{"formula": "cleavage of the Sc–O bond of Sc(OH)2(H2O)–OSi(OH)3, a molecular model of scandium silicate, by HF together with H3O⁺ in water", "case": "microsolvated by 3 additional H2O, c(preassociated etchant) = 1 mol/L, entering ligand first adds to the metal center", "xc": "ωB97M-V/C-PCM//B3LYP-D4", "remark": "this method missed its lab check; the metal has fewer neighbors than in many solids, so may react far more easily than its film; the metal may hold too few waters; ωB97M-V's barriers on metals are below measured ones; forms with a further bridge, which can be much lower, were left out", "Gibbs energy barrier at 25 °C (largest rise from the reactants or any minimum reached first) [kJ/mol]": 51.2, "log10 of the Eyring rate per bond in s⁻¹ (25 °C, 1 mol/L of preassociated etchant)": 3.8}
{"formula": "ordered Hf0.5Zr0.5O2", "sg": "Pc, no. 7", "case": "Ga_{Hf}-Ta_{Hf} pair, polar orthorhombic phase, Hf and Zr in alternate (001) planes, charge +1, spin 1/2, about C1 symmetry, nucleus: Hf with 7 O at 2.03 to 2.37 Å, 2.37 Å from the atom with the most spin", "xc": "DD-PBE0 on HSE06 geometries", "remark": "a lower, rearranged state exists", "net spin on the atom (in its Voronoi cell) [electrons]": -0.009}
{"formula": "aqueous reaction of HF2⁻ with [Ga(OH)3-OSi(OH)3]⁻ (a cluster representing a silicate of Ga) that breaks the Ga–O bond", "case": "3 additional explicit water molecules, 1 M etchant, pathway in which the metal first binds the incoming group", "xc": "LC-ωPBE-D3(BJ)/SMD//B3LYP-D4", "remark": "this method missed its lab check; continuum solvation is poor at so high a charge; the metal has fewer neighbors than in many solids, so may react far more easily than its film; the metal may hold too few waters; ωB97M-V's barriers on metals are below measured ones; forms with a further bridge, which can be much lower, were left out", "Gibbs energy barrier at 25 °C (largest rise from the reactants or any minimum reached first) [kJ/mol]": 37.5, "log10 of the Eyring rate per bond in s⁻¹ (25 °C, 1 mol/L of etchant)": 6.2}
{"formula": "O vacancy near the amorphous La2O3/amorphous SiO2 interface", "case": "mixed La/Si coordination (2 La, 1 Si), 0.1 Å inside a-SiO2 from interface 2, E_F at the top of the a-La2O3 valence band, μ set by molecular O2", "xc": "HSE", "remark": "one site in one model; a nearby site is lower; a lower state of another sort isn't counted; includes a wider rearrangement of the stack; not converged with the cell's size; not checked against measurements", "formation energy (charge +2) [eV]": -1.13}
{"formula": "amorphous indium gallium zinc oxide with an atomic ratio of In:Ga:Zn = 1:1:2", "case": "O atom (bonded to 1 In, 1 Ga and 2 Zn; 3.25 Å from the defect) at an O vacancy (charge 0; the missing O was bonded to 2 In and 2 Zn; nearest metals Zn at 1.6 Å, In at 1.9 Å, In at 2.4 Å, Zn at 2.6 Å and Ga at 3.3 Å)", "xc": "r²SCAN", "remark": "such values missed their lab check; a learned potential made the glass", "quadrupole coupling C_Q of ¹⁷O [MHz]": 2.00, "field-gradient asymmetry η": 0.79}
{"formula": "amorphous In-Zn oxide (In:Zn = 1:2)", "case": "O atom (bonded to 2 In and 2 Zn at 2.07 to 2.24 Å), defect-free, quenched sample 3", "xc": "r²SCAN", "remark": "such values missed their lab check; a learned potential made the glass", "quadrupole coupling C_Q of ¹⁷O [MHz]": -1.82, "field-gradient asymmetry η": 0.49}
{"formula": "INT3 species formed when aqueous OH⁻ cleaves the Si-N bond of the silicon nitride cluster model Si(NH2)3-NH2", "case": "1 further explicit water, etchant at 1 mol/L, associative path; at this point: adduct", "xc": "B3LYP-D4/C-PCM", "Si-N distance (bond to the leaving group) [Å]": 2.307, "Si-O distance (new bond) [Å]": 1.696, "angle between the new bond and the bond to the leaving group [degrees]": 177}
{"formula": "periclase (magnesia)", "case": "N_{O}-Na_{Mg} pair, charge +1, spin 1/2, about Cs symmetry, nucleus: Mg with 5 O at 1.92 to 2.17 Å and 1 N at 1.96 Å, 1.96 Å from the atom with the most spin", "xc": "DD-PBE0 on HSE06 geometries", "remark": "this charge is never the stable one; the isotropic part lacks core polarization", "isotropic ²⁵Mg hyperfine coupling a [MHz]": 2.57, "axial ²⁵Mg hyperfine coupling b (A∥ = a + 2b) [MHz]": -0.30}
{"formula": "otherwise clean (110)-oriented GaAs surface", "case": "reaction SH* → S* + H* (decomposition of an adsorbed fragment; the group's H moves to a surface As atom that is bonded to its site) at two bonded surface atoms (Ga-SH and As-H), A = 1.35 nm² per surface cell", "xc": "r2SCAN+rVV10", "zero-point correction to the activation barrier [eV]": -0.07, "zero-point correction to the reaction energy [eV]": -0.01}
{"formula": "clean In0.5Ga0.5As(110)", "case": "F atom (bonded to Ga of the surface) of reacted SF6 (split into F3S (with no bond to the surface), F (on In), F (on As) and F (on Ga)), at a coverage of 0.69/nm²", "xc": "PBEsol ΔSCF on r2SCAN+rVV10 geometries", "remark": "its lab check passed, but had no case like this; the alloy is an ordered stand-in; other products may be lower", "core-level F 1s binding energy (from the vacuum level of the adsorbate-free surface, calibrated to one measured line) [eV]": 688.99}
{"formula": "4H-SiC(0001), with one OH on each top Si atom", "case": "ordered monolayer of the silanetriol C12H25F3O3Si (O-H* + R-Si(OH)3 → O-Si(OH)2R* + H2O, R = 12,12,12-trifluorododecyl), 4.88 molecules per nm², 2 per cell", "xc": "BEEF-vdW on rev-vdW-DF2 geometries", "remark": "not checked against measurements; on the hexagonally stacked one of this polytype's two terraces; the silanes aren't cross-linked", "reaction energy per molecule (from the uncoated surface and the gas, negative if favourable) [eV]": 0.15}
{"formula": "amorphous indium gallium zinc oxide with an atomic ratio of In:Ga:Zn = 2:3:1", "case": "Ga atom (bonded to 4 O; 2.59 Å from the defect) at interstitial H (charge +1; as a hydroxyl; nearest metals Ga at 2.4 Å, Ga at 2.6 Å, In at 2.7 Å, Ga at 2.8 Å and Ga at 3.0 Å)", "xc": "r²SCAN", "remark": "such values missed their lab check; a learned potential made the glass", "quadrupole coupling C_Q of ⁷¹Ga [MHz]": 20.1, "field-gradient asymmetry η": 0.81}
{"formula": "N vacancy near the Si3N4/polar-Al0.25Ga0.75N interfaces", "case": "a-Si3N4, 5.0 Å from interface 1 on metal-polar Al0.25Ga0.75N(0001), site with 3 Si neighbours", "xc": "HSE", "remark": "one site in one model", "net spin moment (charge state -1) [μB]": 0.00, "shortest distance across the vacancy, Si-Si (charge state -1) [Å]": 2.41}
{"formula": "wurtzite gallium(III) nitride", "sg": "P63mc, no. 186", "case": "Ca_{Ga}-Li_{i} pair, charge +1, spin 1/2, about Cs symmetry, nucleus: Ca with 5 N at 2.17 to 2.88 Å and 1 Li at 2.47 Å, part of the defect, 2.17 Å from the atom with the most spin", "xc": "HSE", "remark": "the isotropic part lacks core polarization", "principal ⁴³Ca hyperfine value (smallest in size) [MHz]": -11.3, "principal ⁴³Ca hyperfine value (middle in size) [MHz]": -11.4, "principal ⁴³Ca hyperfine value (largest in size) [MHz]": -37.7}
{"formula": "amorphous indium gallium zinc oxide with an atomic ratio of In:Ga:Zn = 3:1:2", "case": "H atom (of a hydroxyl; nearest O at 1.005 and 1.62 Å; its O has In at 2.08 Å (which has 6 O), In at 2.13 Å (6 O), Zn at 2.15 Å (5 O)) at interstitial H (charge +1; as a hydroxyl; nearest metals In at 2.5 Å, Ga at 2.5 Å, In at 2.6 Å, In at 2.7 Å and Zn at 2.8 Å)", "xc": "HSE06 on r2SCAN geometries", "remark": "such values missed their lab check, which had only other elements; a learned potential made the glass", "quadrupole coupling C_Q of ²H [MHz]": 0.180, "field-gradient asymmetry η": 0.03}
{"formula": "alpha-aluminum oxide", "sg": "R-3c, no. 167", "case": "point defect Ir_{i}, charge 0, spin 1/2, about C1 symmetry, nucleus: Ir with 5 O at 2.01 to 2.48 Å and 1 Al at 2.18 Å, part of the defect and with the most spin", "xc": "HSE", "remark": "this charge is never the stable one", "net spin on the atom (in its Voronoi cell) [electrons]": 0.758, "net s spin on the atom (in its PAW sphere) [electrons]": -0.009, "net p spin on the atom (in its PAW sphere) [electrons]": 0.009, "net d spin on the atom (in its PAW sphere) [electrons]": 0.745}
{"formula": "gaseous MgCp2", "case": "name: bis(cyclopentadienyl)magnesium", "xc": "G0W0@ωB97X-D3(BJ)//ωB97X-D3(BJ)", "remark": "not checked against measurements", "binding energy of occupied level 8 (counted from the highest, with levels of like energy grouped) [eV]": 17.8, "binding energy of occupied level 9 (counted from the highest, with levels of like energy grouped) [eV]": 22.3, "binding energy of occupied level 10 (counted from the highest, with levels of like energy grouped) [eV]": 26.8}
{"formula": "F-43m GaSb containing 2.7×10²⁰ cm⁻³ of Sn_Ga defects (1.56% of Ga sites)", "case": "ordered neutral dopants, r2SCAN+rVV10 lattice parameters of the pristine host, spin-orbit coupling neglected", "xc": "TASK on r2SCAN geometries", "remark": "not checked against measurements", "shift on doping of the lowest level into which the conduction band edge splits [eV]": -0.066, "spectral weight of the lowest level into which the conduction band edge splits [%]": 83, "shift on doping of the second-lowest level into which the conduction band edge splits [eV]": 0.065, "spectral weight of the second-lowest level into which the conduction band edge splits [%]": 16}
{"formula": "(101)-oriented α-cristobalite SiO2 with a single-silanol surface concentration of 4.9 × 10¹⁴ cm⁻²", "case": "O atom (in GeH3O3; bonded to 2 O) of the adsorbed product of the step O-GeH3* + O3 → O-GeH2(OOOH)* (earlier: Ge2H6 binds at O-H and loses GeH3 as GeH4; GeH3 = germyl), at a coverage of 0.61/nm²", "xc": "r2SCAN ΔSCF on r2SCAN+rVV10 geometries", "remark": "not checked against measurements; the product may have lower forms", "initial-state part of the O 1s shift (relative to O bonded to 2 O in gaseous O3) [eV]": -4.51}
{"formula": "H-terminated Ge(111) (one H per surface Ge atom)", "case": "etch step (*Ge)GeH3 → *GeH + GeH2(g) (GeH2 leaving), simulation cell of 1.25 nm²", "xc": "HSE06-D3(BJ)//r2SCAN+rVV10 with a ωB97M-V cluster correction", "remark": "r2SCAN+rVV10 missed its lab check on barriers; a lower path may exist; the products lie above the transition state; the saddle covers only part of the step", "activation barrier [eV]": 1.71, "overall barrier (largest rise from any state to a later one, desorption included) [eV]": 2.24}
{"formula": "amorphous Ga-Zn oxide (Ga:Zn = 1:1)", "case": "O vacancy holding one H (charge 0; with one electron trapped on metals)", "xc": "HSE06 on r2SCAN geometries", "remark": "not checked against measurements; a learned potential made the glass; such forms are almost never the stable ones; some sites may ionize in a larger cell; some sites aren't minima in HSE06", "standard deviation of the whole ESR pattern from In, Ga and H hyperfine splittings (mean over 33 sites) [mT]": 74.4, "standard deviation of the whole ESR pattern from In, Ga and H hyperfine splittings (lowest of 33 sites) [mT]": 1.8, "standard deviation of the whole ESR pattern from In, Ga and H hyperfine splittings (highest of 33 sites) [mT]": 175.3, "scatter (1σ) of the standard deviation of the whole ESR pattern from In, Ga and H hyperfine splittings (over 33 sites) [mT]": 51.7}
{"formula": "zinc-blende AlAs", "sg": "F-43m", "case": "C on As's site next to interstitial H, charge 0, C3v symmetry, local vibrational mode: the 7th highest of 9, in a phonon gap", "xc": "r²SCAN", "remark": "its lab check passed, but had no case like this", "harmonic wavenumber [cm-1]": 295, "harmonic wavenumber (¹³C in place of ¹²C at the defect's C) [cm-1]": 292}
{"formula": "amorphous indium-zinc oxide (2:1 In:Zn)", "case": "O atom (bonded to 2 In and 2 Zn; 3.62 Å from the defect) at interstitial H (charge +1; as a hydroxyl; nearest metals In at 2.6 Å, Zn at 2.6 Å, In at 2.7 Å, In at 2.7 Å and In at 3.0 Å)", "xc": "LAK on r2SCAN geometries", "remark": "such values missed their lab check; a learned potential made the glass; includes a lasting rearrangement of the glass", "quadrupole coupling C_Q of ¹⁷O [MHz]": -3.10}
{"formula": "zinc interstitial in amorphous SiOCN with 11% hydrogen", "case": "lowest-energy site per supercell, averaged over supercells", "xc": "r2SCAN+rVV10 on r2SCAN geometries", "remark": "not checked against measurements; the glass is a bond-switching model", "transition level above valence band (+2/0) [eV]": 0.99}